Computed values

We ran vdW-DF-C09 on Pd replacing Sn (PdSn) in NiAs-type SnCu (25% Pd) and found that its density of states within about 0.4 eV of the Fermi level is 0.436 states/eV per atom.
We ran OFR2 on Pt replacing Au (PtAu) (14-fold site) in Mg4Au3Cu [R-3m, rhombohedral] (1 in 12) (remark: doubtful: it includes the strain energy of another functional's geometry) and found that its substitution energy is -0.61 eV.